DFT results

beta-Si3N4 in P63/m, Ti on Si's site, in its lowest form at each charge
functional: DD-r2SCAN
remark: the supercell may bias an open shell's anisotropy; not checked against measurements
strain derivative of the defect formation energy, dE_f/dε, for biaxial tension in the (001) plane, q = -2, E$_F$ at the VBM: -239 meV/%
strain sensitivity of the defect formation energy under [100] uniaxial tensile stress, signed minimum over orientations (q = -2, Fermi level at VBM): -171 meV/%
formation energy change per unit tensile strain under [100] uniaxial stress, highest value over orientations, q = -2, E$_F$ at the valence band maximum: -3 meV/%

low quartz (SiO$_2$), Cu-C pair (Cu$_{\mathrm{i}}$–C$_{\mathrm{Si}}$), ground-state configuration in each charge state
functional: r²SCAN
remark: the supercell may bias an open shell's anisotropy; not checked against measurements
strain derivative of the formation energy in charge state 0 under tensile biaxial strain in the (001) plane: -196 meV/%
rate of change of the formation energy with uniaxial-stress tensile strain along [100], q = 0, lowest value over orientations: -96 meV/%
strain derivative of the defect formation energy for uniaxial stress along [100] (tensile strain positive), charge state 0, maximum over defect orientations: -54 meV/%

β-Ga2O3 in C2/m, Co on Ga's site, in its lowest form at each charge
functional: HSE
remark: the supercell may bias an open shell's anisotropy; not checked against measurements
strain derivative of the defect formation energy, dE_f/dε, for biaxial tension in the (001) plane, q = +1, E$_F$ at the VBM: 87 meV/%
formation energy change per unit tensile strain under [100] uniaxial stress, q = +1, E$_F$ at the valence band maximum: 33 meV/%

polar orthorhombic HfO$_2$ in Pca2$_1$, N-F pair (N$_{\mathrm{O}}$–F$_{\mathrm{O}}$), ground-state configuration in each charge state
functional: r²SCAN
remark: the supercell may bias an open shell's anisotropy; not checked against measurements
strain derivative of the defect formation energy, dE_f/dε, for biaxial tension in the (001) plane, q = +1, E$_F$ at the VBM: -33 meV/%
formation energy change per unit tensile strain under [100] uniaxial stress, q = +1, E$_F$ at the valence band maximum: -24 meV/%

InGaZnO$_4$ in P2/m, vacancy-Si pair (V$_{\mathrm{O}}$–Si$_{\mathrm{Ga}}$), ordered cation sublattice, most stable configuration taken separately for each charge state
functional: HSE
remark: the pair may not be bound; not checked against measurements
strain derivative of the defect formation energy, dE_f/dε, for biaxial tension in the (001) plane, q = +3, E$_F$ at the VBM: 230 meV/%
formation energy change per unit tensile strain under [100] uniaxial stress, q = +3, E$_F$ at the valence band maximum: 18 meV/%

alpha-Al$_2$O$_3$ in R-3c, substitutional P on the Al site (P$_{\mathrm{Al}}$), ground-state configuration in each charge state
functional: r²SCAN
remark: the supercell may bias an open shell's anisotropy; not checked against measurements
strain derivative of the defect formation energy, dE_f/dε, for biaxial tension in the (001) plane, q = -1, E$_F$ at the VBM: -388 meV/%
formation energy change per unit tensile strain under [100] uniaxial stress, q = -1, E$_F$ at the valence band maximum: -137 meV/%

bixbyite In$_2$O$_3$, substitutional Cd on the In site (Cd$_{\mathrm{In}}$), ground-state configuration in each charge state
functional: DD-r2SCAN
remark: the supercell may bias an open shell's anisotropy; not checked against measurements
biaxial strain coefficient of the defect formation energy ((001) plane, tensile positive), lowest value over all orientations, charge state 0: -41 meV/%
largest (most positive or least negative) strain derivative of the formation energy among defect orientations, (001) biaxial tension, q = 0: -20 meV/%
rate of change of the formation energy with uniaxial-stress tensile strain along [110], q = 0, lowest value over orientations: -26 meV/%
strain derivative of the defect formation energy for uniaxial stress along [110] (tensile strain positive), charge state 0, maximum over defect orientations: 12 meV/%